Calculated properties

Crystal; Case; Method; Remark; Result
supported In cluster of 4 atoms on α-SiO2(101) (cristobalite) with 4.9 single SiOH/nm²; putative global minimum, unreacted with the surface; DFT (PBEsol); "the same calculation in r2SCAN+rVV10 missed its lab check; a larger cell may hold a lower, longer shape; the flat form isn't level"; "per-atom dissociation energy of the supported cluster into isolated adatoms 0.92 eV; Eb = (E_slab + n E_atom − E_cluster/slab)/n 1.52 eV; fragmentation energy into adsorbed clusters of 2 and 2 atoms 2.06 eV"
a 5-atom Ru cluster on Si(111), with one CH3 on each top Si atom; lowest form found, unreacted with the surface; rev-vdW-DF2; "the same calculation in r2SCAN+rVV10 missed its lab check; may include a change of the surface itself; an atom lies within the surface; includes the cost of raising sunken adatoms to the surface"; "per-atom dissociation energy of the supported cluster into isolated adatoms -1.31 eV; energy to remove one atom from the cluster as an isolated adatom 0.12 eV"
Rh 3-atom cluster supported on TiN(111) with a complete F layer occupying the next layer of N sites; energetically lowest form found, including reactive binding to the surface; RPBE; "the same calculation in r2SCAN+rVV10 missed its lab check; it reacts with the surface, and a lower structure may well be missing; an idealized termination"; "per-atom dissociation energy of the supported cluster into isolated adatoms 1.10 eV; energy per atom above the bulk-metal reference 2.30 eV; Eb = (E_slab + n E_atom − E_cluster/slab)/n 2.69 eV"